Calculated properties

The point defect In$_{Al}$ (site 2 of 4) in NiCu$_5$Al$_4$ [P3m1, trigonal] (x_In = 8.33%) was studied in PBEsol (remark: doubtful), where its net spin moment of the cell equals 0.753 μB.
Within PBEsol, a neutral F interstitial in Ga5AlAsSb5 [Pm] (24-atom cell) (remark: doubtful: the moment doesn't fit the electron count, so bands are partly filled on this k-mesh) is found to have a net spin moment of the cell of 0.630 μB and a largest spin moment on one atom of 0.104 μB.
The point defect Vac$_{Cl}$ (q = 0) (next to 1 Ag) in Fr$_2$AgAuCl$_6$ [I4/mmm, tetragonal] (simulation box of 30 atoms) was studied in r2SCAN (remark: doubtful), where its net spin moment of the cell equals 0.106 μB and its largest spin moment on one atom equals 0.047 μB.
The point defect Cu$_{i}$ (q = 0) in BaTiP$_2$S$_8$ [P-3, trigonal] (simulation box of 36 atoms) was studied in PBEsol (remark: doubtful: the moment doesn't fit the electron count, so bands are partly filled on this k-mesh), where its net spin moment of the cell equals 0.838 μB and its largest spin moment on one atom equals 0.188 μB.
The point defect Ag$_{Mg}$ in cubic Mg$_2$Ge (site fraction 1/16) was studied in MS2 (remark: doubtful: the cell isn't fully relaxed), where its net spin moment of the cell equals 0.471 μB and its largest spin moment on one atom equals 0.038 μB.
Within HLE17, a neutral Fr vacancy in FrRb2Ag3Sb2 [R-3m] (32-atom cell) (remark: doubtful) is found to have a net spin moment of the cell of 0.989 μB.
Within HSE06+D3(BJ), the point defect As$_{Se}$ in Hf$_2$PtS$_5$Se [P3m1, trigonal] (site fraction 1/4) (remark: doubtful) is found to have a net spin moment of the cell of 0.000 μB and a largest spin moment on one atom of 0.000 μB.
Within HISS, the point defect Mn$_{Nb}$ in NbO [Pm-3m, cubic] (site fraction 1/12) is found to have a net spin moment of the cell of 3.523 μB and a largest spin moment on one atom of 4.072 μB.